DFT results

formula, system, theory, remark, result
gas-phase reaction WHBr3 → WBr2 + HBr, -, transition-state theory on CCSD(T)//PBE0-D3(BJ), not checked against measurements; the program warned about an electronic state; the products need a change of spin, log10 k∞ (s⁻¹) at 200 °C -19.9; log10 k∞ (s⁻¹) at 300 °C -13.9; log10 k∞ (s⁻¹) at 400 °C -9.7
an O vacancy near the interface of amorphous HfO2 on amorphous Al2O3, "4.1 Å into the amorphous HfO2 from interface 2, at a site bonded to 3 Hf, Fermi level at the VBM of amorphous HfO2, against O2 molecules", HSE06, one site in one model; not checked against measurements, formation energy of the defect with charge q = +1 1.47 eV; formation energy of the defect with charge q = 0 6.29 eV
solid Mo(C6H6)2, "molecular crystal, space group Pa-3, 4 formula units per primitive cell, hypothetical packing copied from the Cr analogue", r2SCAN+rVV10//rev-vdW-DF2, the same calculation in rev-vdW-DF2 missed its lab check on differences between like compounds; melting and decomposition are ignored; the crystal wasn't fully relaxed, "log10 VP (Pa, 25 °C) -3.4; log10 VP (Pa, 75 °C) -0.9; log10 VP (Pa, 125 °C) 1.0; log10 VP (Pa, 175 °C) 2.4; sublimation temperature at 1 Torr vapor pressure 437 K"
Ge_P substitutional impurity in free-standing 2D black phosphorus (phosphorene), -, rev-vdW-DF2, -, equilibrium charge state at midgap 0.00 e
amorphous InGaZnO4 (cooled at 270 K/ps), "In atom (bonded to 6 O; 3.89 Å from the defect) at interstitial H (charge -1; as H on metal; nearest metals Zn at 1.7 Å, In at 1.8 Å, Ga at 2.5 Å, Zn at 3.3 Å and Zn at 3.3 Å)", r2SCAN, "not checked against measurements; a learned potential made the glass; usually not the lowest form at this charge; without the cell's charged background, about 0.2 eV higher per unit of positive charge; with the core hole its sign may differ", "In 1s binding energy shift in the initial-state approximation, relative to the In mean in the pristine film -0.02 eV; initial-state In 1s core-level binding energy shift relative to the same atom in the defect-free structure 0.00 eV"
aluminum arsenide (AlAs), "F at the As position, BTE-RTA, T = 300 K, off-centre F with q = +2, n_def = 1 × 10^20 cm^-3, phonon–electron scattering omitted", HSE06 (partly with r2SCAN force constants) + T-matrix and Boltzmann transport, the same calculation in r2SCAN missed its lab check on dopants that give free carriers; the defect's scattering is probably a little low, phonon frequency f_50 at 50% of the accumulated κph 1.4 THz; phonon mean free path (MFP) at which cumulative κ reaches 50% of the total 350 nm
F occupying one O lattice site in an orthorhombic-phase Hf0.5Zr0.5O2 stack with W(001) contacts on both sides, "mixed W/Zr site (1 W, 2 Zr), 2.2 Å from the electrode's outermost plane at interface 2, 7.5×10¹³ cm⁻²", r2SCAN, one site in one model, "Bader electrons gained by the electrode from the defect 0.26; shortest interatomic distance from the F atom to a bonded neighbor, Zr 2.2 Å; Q_Bader(F) -0.81 e"
O vacancy with added S near the amorphous SiO2/amorphous InGaZnO4 interface (model 2), "0.5 Å deep in a-InGaZnO4, measured from interface 1", HSE06, one site in one model, "net spin polarization N↑ − N↓ in charge state +3 1 μB; nearest-neighbour distance of the S atom (S–O), q = +3 1.544 Å; IAO-based partial atomic charge on S at total charge +3 0.55 e; maximum on-site spin moment from Hirshfeld partitioning, on S, charge state +3 0.62 μB"
a free-standing (001) film of 4 cation layers cut from monoclinic (P21/c) HfO2, with 2 × (O replaced by 2 F) on each face per 26 Å² cell, HSE06 on r2SCAN+rVV10 geometries, this method missed its lab check; the k-mesh can miss a band edge, ionization energy from the bulk VBM averaged over both surfaces 10.36 eV
"hydroxylated α-Al2O3(0001), with 15.3 bridging OH per nm²", "Al atom (in C2H6Al; bonded to 2 C, and to 2 O of the surface) of the adsorbed product of the step O-SiMe3* + AlMe3 → O-AlMe2* + SiMe4 (earlier: SiMe3(NMe2) binds at O-H and loses NMe2 as HNMe2), coverage 0.73 per nm²", r2SCAN ΔSCF on r2SCAN+rVV10 geometries, "its lab check passed, but had no case like this; the product may have lower forms", "EB(Al 2p3/2) − EB(substrate Al 2p3/2) -0.28 eV; Al 2p3/2 CLS in the initial-state approximation, relative to the substrate peak -0.48 eV; final-state component of the Al 2p3/2 CLS (referenced to the substrate line) 0.20 eV"
gaseous Ge(vinyl)⁻, "triplet, anion of: vinylgermanium", ωB97X-D3(BJ), -, Ge–C distance (center to ligand) 1.991 Å
amorphous phase of In-Ga-Zn-O with 1:1:2 cation stoichiometry, "Ga atom (with a share of the trapped electrons; neighbours O at 1.87, 1.88 and 1.89 Å; nearest metal Ga at 2.55 Å; 1.83 Å from the defect) at an O vacancy (charge 0; the missing O was bonded to 2 Ga and 1 Zn; nearest metals Ga at 1.5 Å, Ga at 1.8 Å, Ga at 3.2 Å, Zn at 3.3 Å and Zn at 3.4 Å)", r2SCAN, a learned potential made the glass; includes a lasting rearrangement of the glass, increase in s-electron count within the atomic sphere relative to the same atom without the defect 0.07